HSE06 on r2SCAN geometries gives an O atom (bonded to 1 In and 2 Ga; 3.63 Å from the defect) at an O vacancy (charge +2; the missing O was bonded to 1 In, 1 Ga and 1 Zn; nearest metals Zn at 1.7 Å, In at 2.1 Å, Ga at 2.9 Å, Zn at 3.2 Å and Zn at 3.5 Å) in amorphous phase of InGaZnO₄ (270 K/ps quench) (remark: such values missed their lab check; a learned potential made the glass; includes a lasting rearrangement of the glass) a ¹⁷O quadrupole coupling C_Q (eQV_zz/h) of 4.78 MHz.